DFT results

O vacancy with added N near the amorphous HfO2/amorphous InGa3Zn2O8 interface, 0.1 Å deep in a-HfO2, measured from interface 2 by HISS (remark: one site in one model; shallow levels aren't counted; includes a wider rearrangement of the stack; its depth differs with its charge) -> equilibrium trap charge state with EF at Ev of a-InGa3Zn2O8 4 e, stable charge state at the CBM of amorphous InGa3Zn2O8 -1 e
Si_Ga + H near the interface of amorphous Al2O3 on amorphous InGa3Zn2O8, 2.0 Å deep in a-InGa3Zn2O8, measured from interface 1 by HISS (remark: one site in one model; shallow levels aren't counted; the passivant doesn't stay bonded at the defect; includes a wider rearrangement of the stack; its depth differs with its charge) -> equilibrium trap charge state with EF at Ev of a-InGa3Zn2O8 2 e, stable charge state at the CBM of amorphous InGa3Zn2O8 0.00 e